Formula  Space group  System  Functional  Remark  Result
Sc-Pt-Cu-Al compound Sc4PtCu2Al  No. 166  (11-20) slab, d_slab = 11.5 Å  SG4  doubtful: it includes the strain energy of another functional's geometry  surface energy σ 1.49 J/m²
copper(III) fluoride  -  neutral F vacancy defect in a sheet, periodic cell with 32 atoms  HSE06  doubtful  electron affinity 9.06 eV
Ti3Ru  Fm-3m  (110) surface, 11.0 Å film  BEEF-vdW  doubtful  surface energy σ 1.97 J/m²
Sc-Ag-Cu-Al compound Sc4AgCu2Al  No. 166  neutral Sc vacancy defect (8-fold site), periodic cell with 32 atoms  r2SCAN  -  average outward displacement of the defect's nearest neighbors -0.119 Å; maximum host-atom displacement 0.431 Å
titanium cobalt selenide TiCo2Se3  No. 11  neutral Li interstitial defect, 24-site supercell, all Δμ = 0 relative to the elemental phases  rVV10  -  E_f -1.44 eV
Mg-Y-Ag-Zn compound Mg3Y3Ag2Zn  No. 157  neutral Zn-on-Ag antisite defect, periodic cell with 27 atoms  optPBE-vdW  -  DOS within ~0.4 eV of EF 0.796 states/eV per atom
La-Pd-Cu compound La2PdCu  No. 38  (010) slab, d_slab = 7.9 Å  PBEsol  -  vacuum work function 3.00 eV
titanium ditelluride  No. 186  -  vdW-DF3-opt1  -  DOS within ~0.2 eV of EF 0.506 states/eV per atom
NbSnS2Se2  No. 164  neutral S self-interstitial, periodic cell with 24 atoms  LDA  -  DOS within ~0.4 eV of EF 0.272 states/eV per atom
ScSiSe3  No. 148  sheet, 2-layer stack  r2SCAN  -  VBM depth below vacuum 6.44 eV
scandium silver selenide ScAgSe2  No. 164  -  LDA  -  V/N 20.4 Å3/atom
ScIn2N3  Immm  neutral Sc-on-In antisite, 30-atom cell  HSE06  -  theoretical max. energy gap near EF 2.147 eV; theoretical E_LUMO − E_HOMO 2.147 eV
TaW3S7Te  No. 1  Br incorporated on the S sublattice (site 3 of 7), 1-in-14 replacement  LDA  doubtful: it includes the strain energy of another functional's geometry  substitutional energy 0.07 eV
Pt-Pd-Cu compound Pt4PdCu4  No. 139  (100) slab, d_slab = 8.0 Å  PBEsol  -  vacuum work function 5.04 eV
copper aluminum iodide CuAlI4  No. 82  In incorporated on the Al sublattice, 1-in-5 replacement  HSE06  doubtful  a-axis length 6.555 Å; relative change in volume per atom 1.495 %
WPt6Cu  P4/mmm  -  HSE06  -  DOS within ~0.4 eV of EF 0.449 states/eV per atom